Simulation summary

the Ti-Ag compound Ti2Ag5 (I4/mmm) was studied in HSE06 (remark: doubtful: it includes the strain energy of another functional's geometry), where its E_f equals -0.02 eV per atom.
Within PBEsol, the Sr-Pt-Ga-Al compound SrPt2GaAl (I-4m2) is found to have a bulk elastic modulus of 103 GPa.
Within BEEF-vdW, the Sr-Ag-In compound SrAg5In (I-4m2) is found to have an electronic DOS in a window of about ±0.2 eV centered on the Fermi energy of 0.366 states/eV per atom.
Within r²SCAN+D3(BJ), the (110) surface plane of Nb-W-Mo compound Nb3W4Mo4 (C2/m) (8.9-Å-thick slab) is found to have an electronic DOS in a window of about ±0.2 eV centered on the Fermi energy of 0.703 states/eV per atom.